DFT results

Cs2Hg2NiBr8 (space group C2/m, No. 12) | PBEsol with ACBN0's U's | average p-shell U value of the most electronegative anion from the ACBN0 functional: 4.0 eV
AgNi(CN)4 (space group Cmcm, No. 63) | PBEsol with ACBN0's U's | average p-shell U value of the most electronegative anion from the ACBN0 functional: 1.9 eV